DFT results

- hexagonal Na3P (space group P63/mmc): strained cells' levels (r2SCAN, without spin-orbit coupling) hole deformation potential Ξ_h 1.8 eV
- tantalum iodide TaI4 (space group C2/m): strained cells' levels (r2SCAN, without spin-orbit coupling) hole deformation potential Ξ_h 2.6 eV
- orthorhombic InS (space group Pnnm): strained cells' levels (r2SCAN, without spin-orbit coupling) hole deformation potential Ξ_h 2.4 eV
- chalcopyrite SnBeP2: strained cells' levels (r2SCAN, without spin-orbit coupling) hole deformation potential Ξ_h 2.3 eV
- SnSi2S6 (space group C2/c): strained cells' levels (r2SCAN, without spin-orbit coupling) hole deformation potential Ξ_h 0.8 eV
- platinum tin selenide PtSnSe (space group P213): strained cells' levels (r2SCAN, without spin-orbit coupling) hole deformation potential Ξ_h 2.1 eV
- iron silicide FeSi2 (space group Cmce): strained cells' levels (r2SCAN, without spin-orbit coupling) hole deformation potential Ξ_h 1.8 eV
- AgGaTeS (space group Cc): strained cells' levels (r2SCAN, without spin-orbit coupling) hole deformation potential Ξ_h 2.5 eV
- magnesium zinc oxide Mg3ZnO4 (space group Pm-3m): strained cells' levels (r2SCAN, without spin-orbit coupling) hole deformation potential Ξ_h 2.9 eV
- Sr4Se3S (space group R-3m): strained cells' levels (r2SCAN, without spin-orbit coupling) hole deformation potential Ξ_h 2.3 eV
- Bi2OS2 (space group P4/nmm), temperature: 900, bands: hse06, carriers: holes, doping: 19: strained cells' levels (r2SCAN, without spin-orbit coupling) hole deformation potential Ξ_h 3.2 eV
- ThOTe (space group P4/nmm): strained cells' levels (r2SCAN, without spin-orbit coupling) hole deformation potential Ξ_h 4.3 eV
- cubic SnBaO3: strained cells' levels (r2SCAN, without spin-orbit coupling) hole deformation potential Ξ_h 2.4 eV
- magnesium mercury zinc selenide Mg2HgZn2Se5 (space group I-4m2): strained cells' levels (r2SCAN, without spin-orbit coupling) hole deformation potential Ξ_h 1.9 eV
- Al4CdSb4S (space group R3m): strained cells' levels (r2SCAN, without spin-orbit coupling) hole deformation potential Ξ_h 3.4 eV
- calcium mercury oxide Ca3HgO4 (space group Pmmn): strained cells' levels (r2SCAN, without spin-orbit coupling) hole deformation potential Ξ_h 0.4 eV